Simulation summary

thermal ALD of Ir on Ir(100) from Ir(acac)(CO)2, then H2 (doses: 10 Pa for 2 s then 100 Pa for 10 s, with 5 s purges, acac: acetylacetonate) was studied in a mean-field microkinetic model on r2SCAN+rVV10//rev-vdW-DF2 (worse than guessing on published processes) (remark: this model missed its lab check; the model has no sink for the precursor's carbon, so any that stays limits growth; self-limited growth), where its net Ir atom uptake per ALD cycle at 200 °C equals 1.1 atoms/nm², its net Ir atom uptake per ALD cycle at 300 °C equals 1.4 atoms/nm² and its net Ir atom uptake per ALD cycle at 400 °C equals 1.3 atoms/nm².